Calculated properties

With DFT-r2SCAN, we obtain for monoclinic La$_{2}$PdSiO$_{6}$ (space group P2/m, no. 10) a volume per atom of 13.6 Å³/atom.
Calculations on triclinic Ca$_{3}$RuO$_{5}$ (space group P$\bar{1}$, no. 2) with DFT-r2SCAN yield a theoretical density of 4.28 g/cc, a decomposition energy (negative if stable) of 55 meV/atom, an energy of cohesion of 5.50 eV/atom and a DOS(E$_{F}$) of 0.09 per eV per atom.